DFT results

a free-standing (001) film of 4 cation layers cut from anatase (I41/amd) TiO2, bare by r2SCAN+rVV10 (remark: this method missed its lab check) -> percent change in the distance between cation planes 1 and 2 with respect to the bulk (counting inward from each surface and averaging the two) -2.8 %, percent change in the distance between cation planes 2 and 3 with respect to the bulk (counting inward from each surface and averaging the two) 1.0 %
free-standing Hf$_{0.5}$Zr$_{0.5}$O$_2$ slab (parent phase: tetragonal P42/nmc, orientation: (112), cation layers: 5), indexed on a 3.6 × 3.6 × 5.2 Å cell, Hf and Zr in alternate planes, bare by r2SCAN+rVV10 (remark: this method missed its lab check; the film left that phase as it relaxed, and what it became depends on the search) -> percent change in the distance between cation planes 1 and 2 with respect to the bulk (counting inward from each surface and averaging the two) -15.6 %, percent change in the distance between cation planes 2 and 3 with respect to the bulk (counting inward from each surface and averaging the two) 6.0 %
8-cation-layer free-standing (100) slab of NaCl-type MgO (Fm-3m), at -2% biaxial strain, bare by r2SCAN+rVV10 (remark: this method missed its lab check) -> percent change in the distance between cation planes 1 and 2 with respect to the bulk (counting inward from each surface and averaging the two) -0.9 %, percent change in the distance between cation planes 2 and 3 with respect to the bulk (counting inward from each surface and averaging the two) 0.2 %, percent change in the distance between cation planes 3 and 4 with respect to the bulk (counting inward from each surface and averaging the two) -0.1 %, percent change in the distance between cation planes 4 and 5 with respect to the bulk (counting inward from each surface and averaging the two) 0.0 %
unsupported 8-cation-layer ZrO$_2$ ($\bar{1}$01) slab cleaved from the monoclinic P21/c phase, with 3 HCl taken up on each face per 35 Å² cell by r2SCAN+rVV10 (remark: not checked against measurements) -> percent change in the distance between cation planes 1 and 2 with respect to the bulk (counting inward from each surface and averaging the two) 3.9 %, percent change in the distance between cation planes 2 and 3 with respect to the bulk (counting inward from each surface and averaging the two) 1.4 %, percent change in the distance between cation planes 3 and 4 with respect to the bulk (counting inward from each surface and averaging the two) 0.5 %, percent change in the distance between cation planes 4 and 5 with respect to the bulk (counting inward from each surface and averaging the two) 1.5 %
a free-standing (-201) film of 6 cation layers cut from β (C2/m) Ga2O3, indexed on a 12.2 × 3.0 × 5.8 Å cell, 2×1 cell, with 2 × (O replaced by NH) on each face per 45 Å² cell by r2SCAN+rVV10 (remark: not checked against measurements) -> percent change in the distance between cation planes 1 and 2 with respect to the bulk (counting inward from each surface and averaging the two) -25.4 %, percent change in the distance between cation planes 2 and 3 with respect to the bulk (counting inward from each surface and averaging the two) 5.7 %, percent change in the distance between cation planes 3 and 4 with respect to the bulk (counting inward from each surface and averaging the two) 0.3 %
a free-standing (100) film of 6 cation layers cut from cubic (fluorite, Fm-3m) CeO2, bare by r2SCAN+rVV10 (remark: this method missed its lab check) -> percent change in the distance between cation planes 1 and 2 with respect to the bulk (counting inward from each surface and averaging the two) 1.3 %, percent change in the distance between cation planes 2 and 3 with respect to the bulk (counting inward from each surface and averaging the two) 0.4 %, percent change in the distance between cation planes 3 and 4 with respect to the bulk (counting inward from each surface and averaging the two) 0.2 %
a free-standing (001) film of 6 cation layers cut from monoclinic (P21/c) HfO2, at +3% biaxial strain, bare by r2SCAN+rVV10 (remark: this method missed its lab check) -> percent change in the distance between cation planes 1 and 2 with respect to the bulk (counting inward from each surface and averaging the two) 5.4 %, percent change in the distance between cation planes 2 and 3 with respect to the bulk (counting inward from each surface and averaging the two) 1.8 %, percent change in the distance between cation planes 3 and 4 with respect to the bulk (counting inward from each surface and averaging the two) 2.2 %
free-standing (101)-cut membrane of rutile-structured GeO$_2$ (P42/mnm) comprising 6 cationic layers, at -2% biaxial strain, bare by r2SCAN+rVV10 (remark: this method missed its lab check) -> percent change in the distance between cation planes 1 and 2 with respect to the bulk (counting inward from each surface and averaging the two) -1.9 %, percent change in the distance between cation planes 2 and 3 with respect to the bulk (counting inward from each surface and averaging the two) 0.6 %, percent change in the distance between cation planes 3 and 4 with respect to the bulk (counting inward from each surface and averaging the two) -0.3 %
freestanding GaN thin film with (0001) orientation and 2 cation layers derived from the wurtzite structure (P63mc), bare, faces named by its polarization as cut by r2SCAN+rVV10 (remark: this method missed its lab check; the film left that phase as it relaxed, and what it became depends on the search) -> deviation of the cation interplanar spacing d_1,2 from its bulk value (planes indexed from the surface with positive polarization charge) -8.2 %
a free-standing (101) film of 6 cation layers cut from rutile (P42/mnm) SnO2, in-plane lattice relaxed, with areas as cut, bare by r2SCAN+rVV10 (remark: this method missed its lab check) -> percent change in the distance between cation planes 1 and 2 with respect to the bulk (counting inward from each surface and averaging the two) -0.6 %, percent change in the distance between cation planes 2 and 3 with respect to the bulk (counting inward from each surface and averaging the two) 1.6 %, percent change in the distance between cation planes 3 and 4 with respect to the bulk (counting inward from each surface and averaging the two) 0.8 %
free-standing (110) film of 10 cation layers cut from zinc blende (F-43m) AlN, indexed on a 4.4 × 4.4 × 4.4 Å cell, 2×2 cell, with 3 H2O taken up on each face per 54 Å² cell by r2SCAN+rVV10 (remark: not checked against measurements) -> percent change in the distance between cation planes 1 and 2 with respect to the bulk (counting inward from each surface and averaging the two) 2.7 %, percent change in the distance between cation planes 2 and 3 with respect to the bulk (counting inward from each surface and averaging the two) -1.1 %, percent change in the distance between cation planes 3 and 4 with respect to the bulk (counting inward from each surface and averaging the two) 0.6 %, percent change in the distance between cation planes 4 and 5 with respect to the bulk (counting inward from each surface and averaging the two) -0.3 %, percent change in the distance between cation planes 5 and 6 with respect to the bulk (counting inward from each surface and averaging the two) 0.3 %